Calculated properties

α-cristobalite SiO2(101) with 4.9 single silanols per nm², band of the antisymmetric C-H stretch of CH3 bonded to O (4 modes per cell) at the reacting site after the step O-Hf(OMe)3* + H2O → O-Hf(OH)(OMe)2* + MeOH (earlier: Hf(OMe)4 monomer binds at O-H and loses OMe as MeOH), 1.6 nm² cell by r2SCAN+rVV10 (remark: the product may have lower forms) → average bond length for the stretching mode 1.095 Å, longitudinal Cartesian force constant between the bonded atoms 29.1 eV/Å²
reaction TiCp2* + H* → Ti(Cp)* + CpH* on Si/Ti-terminated Ti5Si3(0001) by optB88-vdW//rev-vdW-DF2 (remark: this method puts whole depositions too far uphill; the program warned about an electronic state) → reaction energy at infinite separation of the adsorbed species 1.17 eV
amorphous Ga2O3, reaction Ga-O + H2 → Ga-H + H-O of one molecule with one Ga-O bond, at one 1.92 Å bond picked as typical, with the attacked Ga bonded to 5 O, and the leaving O to 3 Ga at angles of 113° and 115° to the bond by r2SCAN+rVV10 (remark: not checked against measurements; a learned potential made the glass; the search is unsure in glasses with a metal) → ΔE(free molecule + empty glass → pre-reaction complex) 0.62 eV
In<sub>2</sub>O<sub>3</sub> in the amorphous state, O atom (bonded to 3 In; 3.80 Å from the defect) at an O vacancy with one H 2.5 Å away (charge -1; as H on metal; the missing O was bonded to 3 In; the metals nearest to the vacant site are In at 1.7 Å, In at 2.0 Å, In at 2.5 Å, In at 3.3 Å and In at 4.0 Å) by r²SCAN (remark: such values missed their lab check; a learned potential made the glass; it may ionize in a larger cell; metals trap two of the electrons, and in HSE06 such forms are almost never as stable as charge +1) → ¹⁷O quadrupolar coupling constant C_Q 4.36 MHz, asymmetry parameter of the nuclear quadrupole interaction 0.39
wurtzite AlN, Sr<sub>Al</sub>, charge +2, spin 3/2, about Cs symmetry, nucleus: Al with 4 N at 1.87 to 1.92 Å, 1.92 Å from the atom with the most spin by PBEsol on HSE06 geometries (remark: the ground state is unsure) → e²qQ/h of ²⁷Al 6.46 MHz, Voronoi spin population of the atom -0.001 electrons
Ni<sub>3</sub>Si (Pm-3m), Pt impurity, element-rich limits at μ<sub>i</sub> = μ<sub>i</sub>(pure element) or where a vacancy formation energy reaches zero, other compounds neglected by PBEsol on r2SCAN geometries (remark: the same calculation in r2SCAN missed its lab check; this route is in doubt) → activation energy for Ni-vacancy-mediated diffusion at equilibrium under Ni-rich conditions, referenced to the most stable site 2.76 eV, Q (V_Ni mechanism, equilibrium, Si-rich, from the most stable site) 2.05 eV
V<sub>2</sub>N (P-31m), B diffusing interstitially, fastest diffusion direction, in the (001) plane, p(B<sub>2</sub>H<sub>6</sub>) = p(H<sub>2</sub>) = 1 bar, assuming a dilute solution and no compound formation by PBEsol + harmonic transition-state theory on rescaled r2SCAN geometries and vibrations (remark: not checked against measurements; the lowest interstitial has a host atom off its site, which may take a high barrier to reach; in the undisturbed crystal it would dissolve less, bind to vacancies more strongly and perhaps move faster; one saddle of the network is mostly a move of host atoms, with an assumed prefactor) → log₁₀ of the permeability Φ (atoms m⁻¹ s⁻¹) at 100 °C -11.9
Ge(100)-(2×1), with one H on each dimer atom, after adsorbing 2.3 HF per nm², 1.28 nm² cell by HSE06//r2SCAN+rVV10 (remark: a rebuilt layer, which a real surface needn't reach; r2SCAN+rVV10 missed its lab check on level shifts) → E<sub>vac</sub>(modified) − E<sub>vac</sub>(unmodified), each relative to the potential deep in the slab 0.49 eV
argutite (GeO<sub>2</sub>), Ga<sub>Ge</sub>, charge 0, spin 1/2, about Cs symmetry, nucleus: Ge with 6 O at 1.83 to 1.97 Å, 1.97 Å from the atom with the most spin by HSE06 (remark: the isotropic part lacks core polarization) → a<sub>iso</sub>(⁷³Ge) 6.97 MHz, anisotropic ⁷³Ge hyperfine coupling constant b (A∥ = a + 2b) 0.26 MHz
additional Ni atom dissolved in a-SiC:H (42% H), ensemble mean over amorphous models, lowest-energy site in each by PBEsol on r2SCAN geometries (remark: not checked against measurements; the glass is a bond-switching model; inside a band) → transition level (2+/0) above E<sub>v</sub> -0.04 eV
pristine (111) facet of Ag, ordered monolayer of the alkyne C6H10 (R-C≡CH → RCC* + ½ H2, R = butyl), molecular coverage 5.56 nm⁻², 2 per periodic cell by rev-vdW-DF2 (remark: not checked against measurements) → SAM formation energy per molecule vs the unfunctionalized surface and gas-phase precursor (negative if exothermic) -0.33 eV, ΔE<sub>rxn</sub> per unit area (vs uncoated surface + gas, negative if exothermic) -1.8 eV/nm², work function of the bare surface 4.77 eV
GeO2 on Ge(001), Ge atom (bonded to 4 Ge at 2.45 to 2.50 Å; 3.2 Å from the defect's centre; 2.0 Å into the Ge from the interface) at interstitial H (charge +1; 4.1 Å into the Ge from the interface) in a stack by HSE06 ΔSCF (remark: atoms' shifts narrowly missed their lab check; one small model of the interface) → Ge 2p core-level shift relative to the mean binding energy inside defect-free Ge 0.36 eV
unpassivated (110) face of rutile-structured SnO<sub>2</sub>, ordered monolayer of the phosphonic acid C6H7O3P (R-PO(OH)2 → RPO3H* + H*, R = phenyl, H* on a surface anion) by rev-vdW-DF2 (remark: this kind of calculation missed its lab check; sensitive to the slab's thickness; at one density or more, not every molecule is bonded to the surface; at one density or more, protons moved, so the layer isn't quite the equation's product; at one density or more, a proton has passed between the heads, so the equation gives their average form) → grafting density giving the lowest per-molecule energy (of 2.33, 3.11 and 4.66) 2.33 molecules/nm²
missing oxygen atom in amorphous In-Ga-Zn oxide with In, Ga and Zn in the atomic ratio 1:1:2, 30 sampled electron trap sites, E<sub>F</sub> at the CBM by HSE06 (relaxed in HSE06) (remark: a learned potential made the glass; not checked against measurements) → percentage of sites favoring the 0 charge state energetically 57 %, percentage of sites favoring the +2 charge state energetically 43 %
oxidative attack of aqueous H<sub>2</sub>O<sub>2</sub>, together with HF, on the Si–Ge bond of the SiGe model cluster SiH<sub>2</sub>(OH)-GeH<sub>3</sub>, 3 more explicit waters, c(etchant) = 1 mol/L, etchant preassembled, oxidation in multiple steps by PBE0-D3(BJ)/SMD//B3LYP-D4 (remark: this method missed its lab check; the change with temperature is unreliable; ωB97M-V's barriers for Ge and SiGe are far above those from measured etch rates) → log10 of the pseudo-first-order Eyring rate constant per bond in s⁻¹ at 80 °C and 1 mol/L preassociated etchant -0.1
borosilicate glass with an atomic ratio B:Si = 4:15 (modeled as Si<sub>30</sub>B<sub>8</sub>O<sub>72</sub>), one N2 molecule by transition-state theory on r2SCAN on r2SCAN+rVV10 geometries (remark: not checked against measurements; the glass is a bond-switching model; may hold only below about 10^5 Pa; uncertain by an order of magnitude or more; a real film may be far more permeable) → log10 of the permeability coefficient in mol/(m·s·Pa) at infinite dilution and 25 °C, median over 5 simulation cells -31.7